DFT results

1. monoclinic Sn₂MgBr₄Cl₂ (space group C2/m): an independent-particle absorption spectrum (r²SCAN+rVV10, shifted to G0W0's gap) refractive-index anisotropy at 230 nm 0.439, real part of the complex refractive index at 230 nm 2.74, calculated absorption onset relative to the band gap 0.42 eV
2. tetragonal TiAlLiO₄ (space group P4₁22): an independent-particle absorption spectrum (r²SCAN, shifted to G0W0's gap) refractive-index anisotropy at 230 nm 0.028, real part of the complex refractive index at 230 nm 2.32, calculated absorption onset relative to the band gap 0.18 eV
3. hexagonal monocalcium aluminate (space group P6₃): an independent-particle absorption spectrum (r²SCAN, shifted to G0W0's gap) refractive-index anisotropy at 230 nm 0.009, real part of the complex refractive index at 230 nm 1.67, calculated absorption onset relative to the band gap 0.54 eV [observed: CaAl2O4 (P21/c): size of the birefringence = 0.02 (single crystal, at 589 nm), refractive index = 1.643 (at 589 nm, single value)]
4. MgTiCl6 (space group R3): an independent-particle absorption spectrum (r²SCAN+rVV10, shifted to G0W0's gap) refractive-index anisotropy at 230 nm 0.122, real part of the complex refractive index at 230 nm 1.89, calculated absorption onset relative to the band gap 0.00 eV
5. triclinic As₈O₁₁ (space group P1): an independent-particle absorption spectrum (r²SCAN, shifted to G0W0's gap) refractive-index anisotropy at 230 nm 0.411, real part of the complex refractive index at 230 nm 2.10, calculated absorption onset relative to the band gap 0.25 eV